First-principles data

A Cl atom (bonded to Al of the surface; accepting 2 H bonds from O) of reacted SiMe3Cl (split into C3H9Si (on O) and Cl (on Al)) on α-Al2O3 with a hydroxylated (1-102) facet carrying terminal OH at 4.1 nm⁻² and bridged OH at 4.1 nm⁻² (adsorbed at an areal density of 0.82/nm²) was studied in r2SCAN ΔSCF on r2SCAN+rVV10 geometries (remark: its lab check passed, but had no case like this; other products may be lower), where its core-level Cl 2p3/2 binding energy (from the vacuum level of the adsorbate-free surface, calibrated to one measured line) equals 203.63 eV. Within r2SCAN meta-GGA, an O atom (neighbours Ga at 1.80 Å (which has 4 O), In at 2.04 Å (5 O), In at 2.13 Å (4 O); 2.54 Å from the defect) at interstitial H (charge -1; as H on metal; nearest metals Zn at 1.8 Å, In at 1.9 Å, Ga at 2.6 Å, Ga at 3.0 Å and In at 3.0 Å) in amorphous multicomponent oxide with In, Ga and Zn cations in a mole ratio of 3:2:1 (remark: not checked against measurements; a learned potential made the glass; usually not the lowest form at this charge; without the cell's charged background, about 0.2 eV higher per unit of positive charge; with the core hole its sign may differ) is found to have an initial-state O 1s binding-energy shift (relative to its element's mean in the defect-free film) of -0.23 eV and an initial-state O 1s binding-energy shift (relative to the same atom without the defect) of -0.32 eV. The etch step F2(g) → F (on 1 Ge) + F (on 1 Si) (F2 breaking its F-F bond) on bare Si0.5Ge0.5(100) with buckled dimers (p(2×2)) (supercell cross-section 1.22 nm²) was studied in r2SCAN+rVV10 (remark: one random arrangement of the alloy), where its change in the cell's outward dipole (with the products adsorbed, from the surface before the step) equals -0.30 e Å. gaseous GaC7H16N in the saturated vapor over solid Ga2(C5H10N)2(Me)4 (C5H10N has SMILES [NH-]C1CCCC1) (molecular crystal, space group P21, hypothetical packing copied from the Al analogue) was studied in r2SCAN-D4//rev-vdW-DF2 (remark: the same calculation in rev-vdW-DF2 missed its lab check on differences between like compounds; melting and decomposition are ignored; this method overstates metal-organics' vapor pressures, on average over tenfold), where its mole fraction (at the temperature where the vapor pressure is 1 Torr) equals 5.2e-07. Within LAK on r2SCAN geometries, a Zn atom (bonded to 4 O and 1 H; to 5 O without the defect; 1.86 Å from the defect) at an O vacancy holding one H (charge +1; as H on metal; the missing O was bonded to 2 Ga and 1 Zn; nearest metals Ga at 1.7 Å, Zn at 2.1 Å, Ga at 2.8 Å, Zn at 2.9 Å and In at 3.4 Å) in amorphous multicomponent oxide with In, Ga and Zn cations in a mole ratio of 2:1:2 (remark: such values missed their lab check; a learned potential made the glass; includes a lasting rearrangement of the glass) is found to have a quadrupole coupling C_Q of ⁶⁷Zn of 12.5 MHz. F_O in amorphous In-Ga-Zn-O (In:Ga:Zn = 4:2:3) (first coordination shell of the O site before defect formation: Ga 1.82 Å, Zn 1.97 Å, Zn 2.02 Å, In 2.26 Å) was studied in DD-PBE0 (remark: a learned potential made the glass; not checked against measurements; one site in one model), where its Fermi level, counted upwards from the conduction band minimum, at which the ion takes two electrons and parts into a neutral O vacancy and a distant ion (charge +1) equals 0.19 eV. o-Hf0.5Zr0.5O2 (Pca2_1) anion-doped with Se on 6.25% of the anion sublattice (no applied stress, one SQS realization with cell contents Hf16Zr16O60Se4) was studied in HSE06 hybrid DFT (remark: not checked against measurements), where its theoretical band gap (counting any defect levels) equals 2.91 eV. Hf(NH2)I3 adsorbed on the Hf/N-terminated HfN(100) surface was studied in rev-vdW-DF2, where its shortest bond from adsorbate Hf to surface N equals 2.13 Å, its shortest bond from adsorbate Hf to surface Hf equals 3.14 Å, its shortest bond from adsorbate I to surface Hf equals 2.98 Å, its shortest bond from adsorbate N to surface Hf equals 2.27 Å, its longest Hf-I bond length within the adsorbate equals 2.91 Å and its Hf-N bond length within the adsorbate equals 2.19 Å. 2H-WS2 (space group P63/mmc) with Sb replacing 1% of the S atoms (3.7×10²⁰ cm⁻³) (layered bulk, q = 0 dopants in a periodic supercell, cell fixed at the host r2SCAN+rVV10 lattice, dopant site 3m) was studied in r2SCAN+rVV10 (remark: not checked against measurements), where its mean nearest-neighbor distance of Sb equals 2.726 Å, its displacement of Sb from the lattice site equals 0.41 Å and its mean nearest-neighbor distance of the replaced atom in the undoped host equals 2.409 Å. Within r2SCAN + one-dimensional multiphonon theory with HSE06 coupling, a P interstitial (P_i) in InP (net magnetization 0 μB (q = +3), 1 μB (q = +2)) (remark: one charge is never the lowest (negative U); one vibration describes it poorly; from an extrapolated curve; other routes probably dominate; depends on where the coupling is taken; such values missed their lab check badly, and real capture can be far faster) is found to have a direct multiphonon capture cross-section at 300 K (electron capture at charge +3) of 9.3e-16 cm². An O atom (bonded to 3 In; 3.56 Å from the defect) at an O vacancy (charge +2; the missing O was bonded to 1 In and 2 Ga; nearest metals Ga at 2.1 Å, Ga at 2.2 Å, In at 2.8 Å, In at 3.4 Å and In at 3.5 Å) in amorphous multicomponent oxide with In, Ga and Zn cations in a mole ratio of 3:1:1 was studied in LAK on r2SCAN geometries (remark: such values missed their lab check; a learned potential made the glass), where its quadrupole coupling C_Q of ¹⁷O equals 3.82 MHz. Within HSE06 hybrid DFT, O vacancy in the vicinity of the a-HfO2/a-La2O3 interface (4.5 Å from interface 2 in a-La2O3, coordinated by 4 La) (remark: one site in one model) is found to have a net spin moment (charge state 0) of 0.00 μB, a shortest distance across the vacancy, La-La (charge state 0) of 3.77 Å and a largest Hirshfeld spin of one atom, on La (charge state 0) of -0.13 μB. Within PBE0-D3(BJ)//ωB97X-D3(BJ), the vapor-phase protonolysis of Sn(N(CH3)2)4 with HI, yielding Sn(N(CH3)2)3I + HN(CH3)2 is found to have a reaction enthalpy at 298 K of -126.9 kJ/mol. the reaction Al(iPr-amd)(C2H5)2* → Al(iPr-amd)(C2H5)* + C2H5* on Al/Cu-terminated η2-CuAl(001) (axes b < c < a) (iPr-amd: N,N'-diisopropylacetamidinate) was studied in rev-vdW-DF2 (remark: the barrier may be too low, as DFT didn't follow the whole path), where its Al-C distance in the transition state (breaking bond) equals 2.81 Å, its magnitude of the transition state's imaginary frequency (rigid slab) equals 47 cm-1, its net Bader charge on the adsorbate in the transition state equals -0.50 e and its zero-point correction to the forward barrier equals 0.04 eV. The Zn–Ga complex (Zn_Ga–Ga_As) in GaAs (charge 0, spin 1/2, about Cs symmetry, nucleus: Ga with 3 Ga at 2.40 to 2.50 Å, part of the defect and with the most spin) was studied in HSE06 hybrid DFT (remark: probably depends on the cell's size; the isotropic part lacks core polarization), where its isotropic ⁶⁹Ga hyperfine coupling a equals -127 MHz and its axial ⁶⁹Ga hyperfine coupling b (A∥ = a + 2b) equals 81.7 MHz. Within r2SCAN meta-GGA, the Na–Cl complex (Na_Cd–Cl_Te) in CdTe (charge 0, C3v symmetry, atom: the defect's Na, with 1 Cl and 3 Te as neighbours) (remark: the cell may be too small) is found to have an on-site force constant (stiffest axis, with all other atoms held) of 2.90 eV/Å², an on-site force constant (middle axis, with all other atoms held) of 1.80 eV/Å² and an on-site force constant (softest axis, with all other atoms held) of 1.79 eV/Å².